Simulation summary

## InGaAl2Sb4 [P222]
HSE06 hybrid DFT results
computed band-gap energy: 0.00 eV

## AuRh7 [Fm-3m], +1.2% uniaxial strain along [110]
HSE06 hybrid DFT results
computed band-gap energy: 0.00 eV

## ZrNbIr10 [C2/m, #12]
r2SCAN meta-GGA results
computed band-gap energy: 0.00 eV

## K2PdHg2Cl8 [C2/m]
HSE06 hybrid DFT results
computed band-gap energy: 3.46 eV

## SnAu2SbBi2 [Cm, #8]
r2SCAN meta-GGA results
computed band-gap energy: 0.00 eV

## CaZnC2O6 [R-3, #148]
GW (G0W0 from PBEsol) results
computed band-gap energy: 6.84 eV

## NaAu3ZrTe4 [P-42m, #111], -3.6% biaxial strain in the (100) plane
r2SCAN meta-GGA results
computed band-gap energy: 1.04 eV

## AgSnGaF6 [P3, #143], -1.5% biaxial strain in the (0001) plane
rev-vdW-DF2 results
computed band-gap energy: 3.54 eV